First-principles data

When Cd4Mg2S3Se3 (space group P3m1) is calculated with PBEsol+U, the electron band mass is 0.13 mₑ. We ran DFT-HSE06 on Al2NI (space group No. 187) (using the Ga2NI cell parameters) and found that its computed bandgap energy is 0.00 eV. We ran DFT-PBEsol on CaPd2As2 (space group I4/mmm) and found that its D(E) averaged from about 0.2 eV below to about 0.2 eV above EF is 0.364 states/eV per atom, its direction-averaged ωp is 4.957 eV, its bare in-plane plasma frequency ωp,ab is 4.380 eV, its unscreened plasma frequency along c is 5.945 eV, its ρ0λ averaged over transport directions is 14.14 10⁻¹⁶ Ω m² and its in-plane ρλ product is 17.37 10⁻¹⁶ Ω m². We ran PW91 on an isolated sheet of ordered Hf0.5Zr0.5O2 (uniaxial strain εyy = -1%, y in-plane and ⊥ shortest lattice vector) and found that its ionization potential (IP) is 8.23 eV. When Ga2AlAs3 (space group No. 44) ((001)-plane biaxial strain: -1.6%) is calculated with GFN1-xTB (tight binding), the average volume per atom is 22.8 Å^3/atom. We ran GFN1-xTB (tight binding) on In3PAs2 (space group C2221) and found that its average volume per atom is 27.5 Å^3/atom. We ran DFT-PBE on Cd2SO (space group No. 123) ((110)-plane biaxial strain: +1%) and found that its D(E) averaged from about 0.2 eV below to about 0.2 eV above EF is 0.014 states/eV per atom, its strain energy per atom is 1.348 meV atom⁻¹ and its mean in-plane stress σ∥ (positive = tensile) is 1.335 GPa. We ran DFT-r2SCAN on In5GaNAs5 (space group No. 156) and found that its crystallographic density Dx is 5.562 g cm⁻³, its mean nearest-neighbour (NN) spacing is 2.500 Å, its a is 4.173 Å, its c-axis length is 20.43 Å and its mean bond length between the N site and its 4 nearest neighbours is 2.375 Å. When Pb3SnTi2O9 (space group No. 99) is calculated with SevenNet-l3i5 (machine-learned potential), the min. optical phonon freq. at Γ (imag. as negative) is 15.85 cm⁻¹. We ran DFT-r2SCAN on ordered Ge0.875Si0.125 (space group No. 156) (uniaxial [11-20] strain of -0.75%) and found that its strain energy per atom is 0.595 meV atom⁻¹ and its axial stress under uniaxial loading (tensile positive) is -1.107 GPa. When Ga5AlP3As3 (space group Cm) (+2% uniaxial strain along [100]) is calculated with DFT-PBEsol, the average volume per atom is 21.6 Å^3/atom. When PtNiGeSi (space group No. 31) (under uniaxial strain of +3% in the [010] direction, other dimensions fixed) is calculated with DFT-PBE, the D(E) averaged from about 0.2 eV below to about 0.2 eV above EF is 0.318 states/eV per atom, the strain energy per atom is 7.832 meV atom⁻¹ and the axial stress under uniaxial loading (tensile positive) is 5.791 GPa. We ran rev-vdW-DF2 on ordered W0.25Mo0.75Te2 (space group No. 44) (uniaxial [100] strain of -0.5%) and found that its average volume per atom is 25.3 Å^3/atom. We ran DFT-PBE on Li2Co3B2 (space group No. 55) and found that its maximum site-projected spin moment is 0.000 μB. When cubic K2SiF6 (space group Fm-3m) (-0.8% uniaxial strain along [001]) is calculated with PBE+D3 (remark: doubtful), the direction-averaged hole mass mh (harmonic mean) is 5.517 mₑ. When D0a NbNi3 ((001)-plane biaxial strain: -0.75%) is calculated with DFT-PBEsol, the D(E) averaged from about 0.2 eV below to about 0.2 eV above EF is 0.630 states/eV per atom, the strain energy per atom is 1.780 meV atom⁻¹ and the mean in-plane stress σ∥ (positive = tensile) is -2.949 GPa. When La4Y2O9 (space group No. 12) (-2.25% (100) biaxial strain, out-of-plane dimension fixed) is calculated with DFT-r2SCAN, the electron band mass is 1.30 mₑ. When Ni8In2Se (space group P4/mmm) (on the lattice of Pd8In2Se) is calculated with DFT (LDA), the mean nearest-neighbour (NN) spacing is 2.634 Å and the mean first-shell distance at the Ni site is 2.772 Å. We ran PBEsol+U on rhombohedral BiFeO3 (space group R3c) and found that its total magnetic moment per atom is 0.00 μB per atom. In experiments on BiFeO3 (perovskite), the saturation moment per atom is 0.01 μB (in a saturating field, 5 K, weak ferromagnetism of canted antiferromagnet, epitaxial film, SQUID magnetometry). When HfSiC2 (space group No. 186) ((0001)-plane biaxial strain: -0.8%) is calculated with DFT-PBE (remark: doubtful), the direction-averaged hole mass mh (harmonic mean) is 1.095 mₑ. We ran DFT-PBEsol on Mg2ZrGeN4 (space group Cm) and found that its computed minimum direct band gap is 0.189 eV. We ran PET-MAD-S 1.6 (machine-learned potential) on ThPt2Si2 (space group No. 139) ((100)-plane biaxial strain: -2.4%) and found that its strain energy per atom is 17.74 meV atom⁻¹ and its mean in-plane stress σ∥ (positive = tensile) is -6.840 GPa. We ran DFT-PBEsol on HfSiS (space group P4/nmm) (+2% biaxial strain in the (001) plane, other dimensions held) and found that its min. optical phonon freq. at Γ (imag. as negative) is 93.99 cm⁻¹. We ran DFT-r2SCAN on RbAlO2 (space group No. 227) and found that its electron band mass is 0.40 mₑ.